First-principles data

r²SCAN run on Ru₂TaWO₈ (010) [Imm2] finished: surface energy = 1.01 J/m²
r²SCAN run on Ba₁₅Sr₈EuAs₁₆ (001) [P1] finished: surface energy = 0.44 J/m²
r²SCAN run on ScRu₃Be₂Al₆ (202̄1) [P6/mmm] finished: surface energy = 1.75 J/m²
r2SCAN+U+rVV10 run on Bi₃FeO₇ (100) [P2₁] finished: surface energy = 0.79 J/m²
r²SCAN run on Al2S3 [C2/m], (20-1) surface finished: surface energy = 0.17 J/m²
r²SCAN run on NaCaPt₆Cu₂B₂ (0001) [P6/mmm] finished: surface energy = 1.42 J/m²
r²SCAN run on HfVP (101) [Pnma] finished: surface energy = 2.37 J/m²
r²SCAN run on Ca15Ti15Tc2O48 [P1], (011) surface finished: surface energy = 1.30 J/m²
r²SCAN run on chromium niobate (111) [Pbcn] finished: surface energy = 1.29 J/m²
LDA run on Ni₇AlP (001) [Pmmm], non-spin-polarized finished: surface energy = 2.24 J/m²
PBEsol run on Hf2N2Te [P-3m1], (0001) surface finished: surface energy = 0.76 J/m²
r2SCAN+rVV10 run on α-disodium disulfide (101̄2) finished: surface energy = 0.51 J/m²
r2SCAN+rVV10 run on BaPbTe₂ (101) [I4₁/amd] finished: surface energy = 0.45 J/m²
r²SCAN run on In₈Ga₃AlAs₁₂ (110) [I4̄] finished: surface energy = 0.62 J/m²
r²SCAN run on La2Cu2Pb [Cmmm], (061) surface finished: surface energy = 0.87 J/m²
r²SCAN run on In2GaBAs4 [I-4], (102) surface finished: surface energy = 0.65 J/m²
r²SCAN run on Ti₄O₅ (001) [I4/m] finished: surface energy = 1.10 J/m²
r²SCAN run on HfTa₂Co₂CuInSnGe (101̄1) [P3m1], non-spin-polarized (remark: may be polar) finished: surface energy = 2.03 J/m²
r²SCAN run on HgZr₄N₃ (011̄5) [R3m] finished: surface energy = 1.80 J/m²
r²SCAN run on Nb₁₄CrB₃₀ (0001) [P6/mmm] finished: surface energy = 2.82 J/m²
r2SCAN+rVV10 run on TiZnSb₂ (103) [I4̄2d] (remark: perhaps lowered by a distortion) finished: surface energy = 0.25 J/m²
r²SCAN run on Sc₃ThTiCN₄ (100) [C2/m] finished: surface energy = 0.60 J/m²
r²SCAN run on CsCuMoS4 [I-4], (100) surface finished: surface energy = 0.11 J/m²
r²SCAN run on Hf3O4(CO4) [I-42m], (111) surface finished: surface energy = 0.92 J/m²
r²SCAN run on Hf9Ta7N24 [P2], (011) surface finished: surface energy = 1.70 J/m²
r²SCAN run on Zr₃SiN (131) [Cmcm] finished: surface energy = 2.01 J/m²
r2SCAN+rVV10 run on silver perrhenate (101) [I4₁/a] finished: surface energy = 0.44 J/m²
r²SCAN run on La₃Ni₄O₁₂ (101̄1) [R3̄c] finished: surface energy = 0.99 J/m²
r²SCAN run on CeTe₂O₆ (112̄) [P2₁/c] finished: surface energy = 0.47 J/m²
r²SCAN run on LiSn₄Se₄S₄ (311) [F4̄3m] finished: surface energy = 0.26 J/m²
r²SCAN run on Pb₂AlNbO₆ (112̄3) [Fm3̄m] finished: surface energy = 0.99 J/m²
r²SCAN run on NaCu₃Ga₂Nb₂O₁₂ (100) [Pn3̄] (remark: may be polar) finished: surface energy = 1.07 J/m²